Simulation summary

According to DFT (PBEsol), MoC in Immm has a volume of 10.3 Å³ per atom. According to HSE06 hybrid DFT, monoclinic Ca₂RhNbO₆ in P2₁/c has a volume of 11.6 Å³ per atom. According to r2SCAN meta-GGA, hexagonal PtHf₄N₃ in P6₃/mmc (spin-restricted) has a calculated band gap of 0.00 eV. According to r2SCAN+rVV10, tetragonal Ba₃ScRuSbO₄ in P4/nmm has a net magnetic moment μ of 0.00 μ_B/atom. At the HSE06 hybrid DFT level, tetragonal KInGe₄Se₁₀ in I4̄ shows a calculated Eg (direct) of 2.87 eV and a calculated band-gap energy (incl. SOC) of 2.61 eV. According to r2SCAN meta-GGA, the (0001) surface of Zr21Si6C6N22 in P-3m1 has a work function Φ of 5.58 eV. At the r2SCAN meta-GGA level, the (001) surface plane of monoclinic KBaSiTe₃ in C2/m shows a valence band maximum below the vacuum level of 3.50 eV. According to r2SCAN meta-GGA, tetragonal Fe₃Pt in P4/mmm has a calculated density of 11.70 g/cm³, an energy relative to competing phases of 38 meV per atom, a cohesive energy (E_coh) of 5.09 eV per atom and a DOS at EF of 0.80 per eV per atom. At the r2SCAN+U level, triclinic Bi₆Mg₂₆Th₄O₄₃ in P1̄ shows a net magnetic moment μ of 0.00 μ_B/atom. According to r2SCAN, against HSE06's band edges, Si(Ga) in monoclinic SrNdGaO₄ in P2₁/c (remark: 4f levels left out) has an EC − ED of 0.59 eV and a depth of the defect's deepest level from the nearer band edge of 0.59 eV. At the r2SCAN meta-GGA level, cubic La₆TaN₈ in Fm3̄m shows a B0 of 127 GPa. According to DFT (PBEsol), the (331) surface plane of cubic VW in Fd3̄m has a surface energy of 3.37 J m-2.